Formula & Space group & Case & Method & Result & expt. \\
\hline
cubic Fe$_{3}$O$_{4}$ & - & +3% uniaxial strain parallel to [001] & DFT (PBEsol) & mean density of states in a window of roughly ±0.4 eV centred on E$_{F}$ 0.867 states/eV per atom; spin polarisation in the vicinity of the Fermi level -93.11 %; largest atomic spin magnetic moment 3.172 μ_B & unstrained Fe3O4 (Fd-3m): ordered moment = 3.82 μB (for Fe, A site, polarized neutron diffraction) \\
AuNb$_{3}$ & #223 & - & DFT (LDA) & mean density of states in a window of roughly ±0.4 eV centred on E$_{F}$ 1.179 states/eV per atom & - \\
Hf3InN4 & Pm-3m & - & hybrid DFT (HSE06) & mean density of states in a window of roughly ±0.4 eV centred on E$_{F}$ 0.218 states/eV per atom; highest Gamma-point phonon wavenumber of the calculated cell 489.9 cm^-1; mixing energy relative to HfN and InN in the Fm-3m structure 118.7 meV/atom & - \\
CdZnAg$_{2}$Au$_{4}$ & #139 & - & rev-vdW-DF2 & mean density of states in a window of roughly ±0.4 eV centred on E$_{F}$ 0.289 states/eV per atom & - \\
Ta$_{2}$W$_{2}$Si$_{7}$Ge & #107 & - & DFT (r2SCAN) & mean density of states in a window of roughly ±0.4 eV centred on E$_{F}$ 0.210 states/eV per atom & - \\
Ir$_{3}$WO$_{8}$ & #148 & - & TPSS & mean density of states in a window of roughly ±0.4 eV centred on E$_{F}$ 0.320 states/eV per atom & - \\
In4NSb2As & Cm & - & DFT (r2SCAN) & mean density of states in a window of roughly ±0.4 eV centred on E$_{F}$ 0.126 states/eV per atom; highest Gamma-point phonon wavenumber of the calculated cell 495.2 cm^-1 & - \\
rock-salt ZrN & Fm-3m & - & optB88-vdW & mean density of states in a window of roughly ±0.4 eV centred on E$_{F}$ 0.340 states/eV per atom & - \\
W$_{2}$GeP & #35 & - & optB88-vdW & mean density of states in a window of roughly ±0.4 eV centred on E$_{F}$ 0.360 states/eV per atom & - \\
A15 Mo3Ge & Pm-3n & - & DFT (r2SCAN) & mean density of states in a window of roughly ±0.4 eV centred on E$_{F}$ 0.473 states/eV per atom & - \\
Cu3Sn & Immm & - & optB86b-vdW & mean density of states in a window of roughly ±0.4 eV centred on E$_{F}$ 0.258 states/eV per atom & - \\
Au8OF6 & R-3 & - & r²SCAN+D3(BJ)-ATM & mean density of states in a window of roughly ±0.4 eV centred on E$_{F}$ 0.370 states/eV per atom & - \\